DFT results

Mg3PtGa3 in #12 by r2SCAN meta-GGA => formation enthalpy -0.4 eV per atom
Mg3Ir2In3 in #189 by r2SCAN meta-GGA => average Mg Bader charge 1.59 e, average Ir Bader charge -2.09 e, average In Bader charge -0.20 e
YScCuIn in #216 by r2SCAN meta-GGA => In 5s orbital occupancy per atom 1.2, In 5s-band center vs. EF (occupied states) -6.05 eV, In 5p orbital occupancy per atom 2.8, In 5p-band center vs. EF (occupied states) -2.04 eV
Fe3Ni12Ru in #123 by r2SCAN meta-GGA => mean Fe Bader volume 10.2 Å³, mean Ni Bader volume 11.0 Å³, mean Ru Bader volume 14.1 Å³
Sc4AsP3 in Cmmm by r2SCAN meta-GGA => average Sc Bader charge 1.70 e, average As Bader charge -1.63 e, average P Bader charge -1.73 e
C13H12F2N2O4 in #7 by r2SCAN+rVV10 => splitting of the top two valence bands 0.00 eV
FrCrF6 in C2/m by r2SCAN+U => E_above_hull 0.0 meV per atom, ρ 4.40 g/cm3, formation enthalpy with spin-orbit coupling -2.606 eV per atom
Y2Fe12P7 in #174 by r2SCAN meta-GGA => atomic volume 13 Å^3/atom